First-principles data

At the r²SCAN+rVV10 level, a surface Ta atom (bonded to 10 Ta, and to O of the adsorbate; level with the adsorbate-free surface's top heavy atom; one of 3 alike) beside reacted acetic acid (split into C2H3O (on Ta) and OH (on Ta)) on clean Ta(110) surface (coverage = 0.81/nm2) (remark: other products may be lower) shows a shortest bond length Ta-Ta of 2.77 Å, a longest bond length Ta-Ta of 3.40 Å and a bond length Ta-O (to the adsorbate) of 2.20 Å.